{"formula": "Mg–Cd pair (neutral atoms, isolated)", "case": "lowest electronic state found, head-on collision, by centre-of-mass energy", "xc": "scalar-relativistic r2SCAN", "remark": "not checked against measurements", "r_min(E = 1 eV) [angstrom]": 2.316, "r_min(E = 3 eV) [angstrom]": 1.993, "r_min(E = 10 eV) [angstrom]": 1.607, "r_min(E = 30 eV) [angstrom]": 1.292, "r_min(E = 100 eV) [angstrom]": 1.006, "r_min(E = 300 eV) [angstrom]": 0.757}
{"formula": "tetragonal Ti2CN", "sg": "I41/amd", "case": "neutral Ti-site vacancy, an ordered alloy", "xc": "optB86b-vdW on r2SCAN geometries", "remark": "not checked against measurements", "E_form vs. elemental bulk Ti [eV]": 5.80}
{"formula": "amorphous InGaZnO4 with 6.9 OH/nm²", "case": "reaction [C4H9S]* + Ru(EtCp)2 → EtCp* + [C4H9S]Ru(EtCp) (Ru(EtCp)2 = bis(ethylcyclopentadienyl)ruthenium) at a full inhibitor layer of butanethiol (bound by BuSH + OH* → C4H9S* + H2O; 5.2 per nm²), less one molecule per cell,, 1.16 nm² cell, gas at 10 Pa", "xc": "transition-state theory on HSE06-D3(BJ)//r2SCAN+rVV10", "remark": "not checked against measurements; a lower path may exist; from a constrained structure, not a true saddle; one patch of a glass that a learned potential made; the slab has a lower form; with estimated vibrations", "common logarithm of the forward reaction rate coefficient (per second, from the adsorbed state) at 250 °C": -36.0}
{"formula": "clean (100) surface of TiN", "case": "reaction hexyne → C6H10* (in which its C bonds to the surface's N; hexyne = 3-hexyne), 1.16 nm² cell, gas at 10 Pa", "xc": "transition-state theory on r2SCAN+rVV10", "remark": "this method missed its lab check on sticking probabilities; with estimated vibrations", "log10 of the forward prefactor in s⁻¹ at 250 °C, with the adsorbed state as the initial state": 12.6, "common logarithm of the forward reaction rate coefficient (per second, from the adsorbed state) at 250 °C": 2.7}
{"formula": "organosilicate glass (SiCOH) with two methyl groups to three Si (modelled as Si27C18O45H54)", "case": "reaction Si-O + HBr → Si-Br + H-O of one molecule with one Si-O bond, mean over 3 typical bonds", "xc": "PBE0-D3(BJ) on r2SCAN+rVV10 geometries", "remark": "barely checked against measurements; the glass is a bond-switching model; probably about 0.2 eV too low, to judge by coupled cluster on molecules", "ΔE‡ (relative to the separated gas molecule and glass) [eV]": 1.25, "activation energy E_a from the lowest-energy pre-reaction state at the bond [eV]": 1.62}
{"formula": "freestanding (111)-oriented nonpolar Pbcn HfO2 thin film with a thickness of 4 cation layers", "case": "indexed on a 4.9 × 5.7 × 5.2 Å cell, bare", "xc": "r2SCAN+rVV10", "remark": "not checked against measurements; it may have no barrier to the lower form; only metastable", "mean cation Bader charge Q_B in cation layer 1 from the surface, averaged over the upper and lower faces [e]": 2.61, "mean cation Bader charge Q_B in cation layer 2 from the surface, averaged over the upper and lower faces [e]": 2.67}
{"formula": "orthorhombic PbAu2P2", "sg": "Cmcm", "case": "r2SCAN structure, axes a < c < b", "xc": "HSE06 hybrid DFT", "specific Sharvin conductance, (111) plane [×10¹⁵ S/m²]": 0.510}
{"formula": "a single N adatom on bare β-Mo2N(001)", "xc": "r2SCAN+rVV10", "remark": "this method missed its lab check on barriers; the slab's magnetism may be an artefact", "lowest hopping diffusion barrier [eV]": 1.167, "E_d (hopping, second easiest direction) [eV]": 2.319}
{"formula": "layered hexagonal (held flat) Zn0.67Mg0.33O with uncompensated vacancies on 6.25% of the O sites", "case": "stress-free, one quasi-random Zn32Mg16O45 cell", "xc": "HSE06 on r2SCAN+rVV10 geometries", "remark": "not checked against measurements", "energy relative to the wurtzite phase [meV per formula unit]": 77.4}
{"formula": "4H-silicon carbide", "case": "As substituting for Si neighboring F substituting for C, in its lowest form at each charge", "xc": "r2SCAN meta-GGA", "remark": "not checked against measurements", "(+2/+1) level relative to the valence band maximum [eV]": 1.52, "d(E_T − E_V)/dp, +2/+1 level [meV/GPa]": 9, "pressure coefficient of the (+2/+1) transition level relative to the conduction band, as depth below the CBM [meV/GPa]": -6}
{"formula": "gas-phase dissociative ionization e⁻ + TaCl3(OiPr) → TaCl3⁺ + OiPr + 2 e⁻", "xc": "r2SCAN-D4//ωB97X-D3(BJ)", "remark": "not checked against measurements", "E_th (thermochemical, 0 K) [eV]": 12.06}
{"formula": "the gas-phase reaction MoMe6 + H2O → MoMe5(OH) + CH4", "xc": "transition-state theory on ωB97M(2)//PBE0-D3(BJ)", "remark": "not checked against measurements; the barrier from the reactants' complex may be much higher", "common logarithm of the pseudo-unimolecular rate constant in s⁻¹ at 200 °C with the co-reactant at 100 Pa": -4.2, "common logarithm of the pseudo-unimolecular rate constant in s⁻¹ at 300 °C with the co-reactant at 100 Pa": -3.1, "common logarithm of the pseudo-unimolecular rate constant in s⁻¹ at 400 °C with the co-reactant at 100 Pa": -2.3}
{"formula": "bare RuAl (110) substrate", "case": "C atom (bonded to H, 2 C and Co; one of 6 alike) of intact adsorbed CoCp2, coverage 1.00 per nm²", "xc": "r2SCAN on r2SCAN+rVV10 geometries", "remark": "partly dissociated, with a bond stretched by over 18%; at best metastable, as a reacted form is lower", "atoms-in-molecules (AIM) charge on C in the ground state [e]": -0.08, "final-state Bader charge of C, including the core-hole charge [e]": -1.25, "Bader electrons gained by the adsorbate upon core-hole creation (overestimates the charge transfer)": 0.92, "range (max − min) of C 1s shifts over like atoms in the initial-state approximation [eV]": 0.15}
{"formula": "the gas-phase ion-pair formation e⁻ + FeCl2(CO)4 → FeCl(CO)4⁺ + Cl⁻ + e⁻", "xc": "ωB97M-V//ωB97X-D3(BJ)", "remark": "not checked against measurements; a ground state's spin is unsure", "E_th (thermochemical, 0 K) [eV]": 7.09}
{"formula": "N2O on NH2/H-terminated Si(100)-(2×1), one of each per dimer, with the NH2 groups all on one side of the dimer row", "case": "coverage 0.85 per nm², intact", "xc": "RPBE-D3//r2SCAN+rVV10", "remark": "not checked against measurements; at best metastable, as a reacted form is lower in r2SCAN+rVV10", "adsorption energy, defined as E(adsorbate/surface) − E(surface) − E(free adsorbate) [eV]": -0.20}
{"formula": "polar o-phase (Pca21) ZrO2 (110) film with 3 layers of metal ions and vacuum on both sides", "case": "polar axis c, bare", "xc": "PBEsol on r2SCAN+rVV10 geometries", "remark": "not checked against measurements", "polymorph energy of the bulk from which the slab was cut, measured from the monoclinic (P21/c) bulk [meV per cation]": 52.3}
{"formula": "TaP", "sg": "I41md", "case": "free-standing 1.24 nm diameter [110] nanowire, 36 atoms per repeat, as Ta18P18", "xc": "PBEsol + non-self-consistent spin-orbit coupling on rescaled r2SCAN geometries", "remark": "partly reconstructed from the ideal cut", "density of states at the Fermi level [states/(eV atom)]": 0.503}
{"formula": "transition state in the aqueous oxidation of the Ge-H bond of GeH(GeH3)2-H (a cluster model of germanium) by HO2⁻", "case": "6 further explicit waters, etchant at 1 mol/L, one-step oxidation; at this point: Ge-O forms, H-O forms, Ge-H breaks and O-O breaks", "xc": "ωB97M-V/SMD//B3LYP-D4", "remark": "probably too high, as this functional overestimates saddles with a long O-O bond", "Ge-H Wiberg bond order (bond to the leaving group)": 0.62, "IAO-derived charge of the germanium center [e]": 0.18, "IAO-derived partial atomic charge on the H being displaced [e]": 0.06, "Wiberg index of the developing Ge···O bond": 0.16}
{"formula": "orthorhombic Ni2Sc3Si3", "sg": "Cmcm", "case": "r2SCAN structure, axes a < b < c", "xc": "HSE06 hybrid DFT", "a-axis ρ₀λ figure of merit in the constant-mean-free-path approximation [×10⁻¹⁶ Ω m²]": 23.5, "product of bulk resistivity and electron mean free path for current along b, with constant mean free path [×10⁻¹⁶ Ω m²]": 25.1, "product of bulk resistivity and electron mean free path for current along c, with constant mean free path [×10⁻¹⁶ Ω m²]": 45.1, "resistivity times electron mean free path (same λ for all states, from the directional mean of the conductivity) [×10⁻¹⁶ Ω m²]": 28.7}
{"formula": "rutile tin dioxide", "case": "F substituting for O, charge +1, no free-carrier scattering, 1e20 defects/cm³, averaged over directions", "xc": "HSE06 (partly with r2SCAN force constants) + T-matrix and Boltzmann transport", "remark": "the same calculation in r2SCAN missed its lab check on dopants that give free carriers; the defect's scattering is probably a little low", "relative lowering of the 300 K lattice thermal conductivity [%]": 8.9, "Δ(1/κ) at 300 K [m K/kW]": 2.1}
{"formula": "hydrogenated amorphous carbon (a-C:H) with 36% H (modelled as C96H54)", "case": "one Kr atom, at one cell's bottleneck, centred 1.64 Å from the nearest atom of the undisturbed glass, closest contact Kr to H 2.14 Å", "xc": "r2SCAN on r2SCAN+rVV10 geometries", "remark": "not checked against measurements; the glass is a bond-switching model", "activation energy for permeation, from the gas phase to the top of the easiest path through the glass [eV]": 2.70, "overall diffusion barrier along the optimal minimum-energy path (MEP) through the glass, referenced to the lowest-energy site [eV]": 2.79}
{"formula": "decomposition of adsorbed Ta(N(CH3)2) to an adsorbed Ta atom and adsorbed N(CH3)2 on the Si-terminated (10-12) surface of TaSi2", "xc": "harmonic transition-state theory on RPBE//rev-vdW-DF2", "remark": "the surface itself rearranges", "log10(k_f/s⁻¹) at 200 °C": -3.6, "log10(k_f/s⁻¹) at 300 °C": -1.0, "log10(k_f/s⁻¹) at 400 °C": 0.9, "base-10 logarithm of the per-site reverse rate constant in s⁻¹ at 300 °C and unit coverages": 10.7}
{"formula": "reaction of the OH⁻ anion with Si(OH)2F–OSi(OH)3 (model compound for SiO2) that cleaves the Si–O linkage in water", "case": "1 further explicit water, etchant at 1 mol/L, an alternative to the lowest path found, associative path", "xc": "r2SCAN-D4/SMD//B3LYP-D4", "remark": "this method missed its lab check; with so few waters the separated reactants lie too high, so the etchant seems too reactive", "maximum Gibbs energy rise from the reactants or any minimum to a later transition state at 25 °C [kJ mol⁻¹]": 44.8}
{"formula": "CH3CH2CH2* → CH3CHCH2* + H* on the Si-terminated (10-11) surface of hexagonal MoSi2", "xc": "harmonic transition-state theory on optB88-vdW//rev-vdW-DF2", "remark": "the same calculation in rev-vdW-DF2 missed its lab check on barriers; the surface itself rearranges; the barrier may be too low, as DFT didn't follow the whole path", "log10(k_f/s⁻¹) at 200 °C": -0.2, "log10(k_f/s⁻¹) at 300 °C": 1.9, "log10(k_f/s⁻¹) at 400 °C": 3.5, "base-10 logarithm of the per-site reverse rate constant in s⁻¹ at 300 °C and unit coverages": 0.5}
{"formula": "the gas-phase ion-pair formation e⁻ + SiClBrI2 → SiBrI2⁺ + Cl⁻ + e⁻", "xc": "ωB97M-V//ωB97X-D3(BJ)", "remark": "not checked against measurements", "E_th (thermochemical, 0 K) [eV]": 8.15}
{"formula": "gas-phase dissociation SnMe2(OH) → SnMe2 + OH", "xc": "CCSD(T)//ωB97X-D3(BJ)", "remark": "not checked against measurements", "bond dissociation energy at 0 K [eV]": 2.83}
{"formula": "SO2Cl2 adsorbed on the hydroxylated α-Al2O3 (0001) surface (15.3 bridging OH nm⁻²)", "case": "coverage 0.73 per nm², intact", "xc": "ωB97M-V//r2SCAN+rVV10", "remark": "not checked against measurements", "adsorption energy, defined as E(adsorbate/surface) − E(surface) − E(free adsorbate) [eV]": -0.54}
{"formula": "C40 vanadium disilicide", "sg": "P6222", "case": "r2SCAN structure", "xc": "LAK + Boltzmann transport with a constant mean free path", "remark": "the same calculation in r2SCAN missed its lab check", "ordinary R_H (B ∥ a, B → 0, 295 K) [×10⁻¹⁰ m³/C]": -1.18, "ordinary Hall coefficient R_0 in the low-field limit (T = 295 K, H ∥ c, negative for electrons) [×10⁻¹⁰ m³/C]": 2.27, "ordinary ⟨R_H⟩ (295 K, B → 0, orientation average) [×10⁻¹⁰ m³/C]": -0.028}
{"formula": "substitutional N at the O site in a-InGaZnO with In:Ga:Zn = 3:1:1", "case": "charge +1, as N bonded to an O, with O bonded to Zn at 2.02 Å, In at 2.17 Å, and N bonded to In at 2.14 Å, In at 2.20 Å, In at 2.22 Å", "xc": "r2SCAN meta-GGA", "remark": "a learned potential made the glass", "r(O–N) [angstrom]": 1.590, "highest harmonic wavenumber of the defect with the host atoms frozen [cm⁻¹]": 698, "Bader charge q_Bader of that O [e]": -0.89, "Bader charge q_Bader of that N [e]": -0.93}
{"formula": "amorphous Ta2O5 with 4.7 OH per nm²", "case": "reaction [C4H9S]* + Ru(EtCp)2 → EtCp* + [C4H9S]Ru(EtCp) (Ru(EtCp)2 = bis(ethylcyclopentadienyl)ruthenium) at a full inhibitor layer of butanethiol (bound by BuSH + OH* → C4H9S* + H2O; 3.1 per nm²), 1.27 nm² cell", "xc": "HSE06-D3(BJ)//r2SCAN+rVV10", "remark": "not checked against measurements; from a constrained structure, not a true saddle; one patch of a glass that a learned potential made; the slab has a lower form", "transition-state energy relative to the separated reactants [eV]": 2.29, "surface reaction barrier starting from the adsorbed state [eV]": 3.16}
{"formula": "gaseous ZrMe2", "case": "name: dimethylzirconium", "xc": "B2GP-PLYP-D3(BJ)//ωB97X-D3(BJ)", "remark": "the singlet is spin-contaminated, so the true gap may differ much; a ground state's spin is unsure", "E(singlet) − E(triplet) [eV]": 0.03}
{"formula": "the gas-phase reaction Ti(OiPr)4 → TiH(OiPr)3 + Me2CO", "xc": "transition-state theory on PBE0-D3(BJ)", "remark": "not checked against measurements; the saddle lies below the separated products", "log10 of the high-pressure-limit rate constant in s⁻¹ at 200 °C": -8.4, "log10 of the high-pressure-limit rate constant in s⁻¹ at 300 °C": -4.5, "log10 of the high-pressure-limit rate constant in s⁻¹ at 400 °C": -1.7}